Compound  Case  Theory  Remark  Core-level Cu 2p3/2 binding energy (from the Fermi level, calibrated to one measured line) [eV]  Core-level Cu 2p3/2 binding-energy shift (relative to the substrate's own line) [eV]
Cu(110) (clean surface)  surface Cu atom (bonded to 7 Cu, and to N of the adsorbate; 0.1 Å above the adsorbate-free surface's top heavy atom; one of 3 alike) beside the adsorbed product of the step N2H4 → NHNH2* + H* (N2H4 dissociates at a bond to H), 0.93 nm⁻² coverage  PBEsol ΔSCF on r2SCAN+rVV10 geometries  the product may have lower forms  932.43  -0.38